Computed values

Task: estimate the r²SCAN result for orthorhombic LaOS (space group Cmce) (at T = 300 K).
Answer: median free path (heat carriers) 29 nm, median speed (heat carriers) 2.8 km/s and median lifetime (heat carriers) 11 ps

Task: estimate the r²SCAN result for ferroelectric tin hexathiohypodiphosphate.
Answer: elastic constant (C44) 13.0 GPa, elastic constant (C55) 12.0 GPa, elastic constant (C66) 10.5 GPa, elastic constant (C15) 2.6 GPa, elastic constant (C25) 1.6 GPa and elastic constant (C35) 6.1 GPa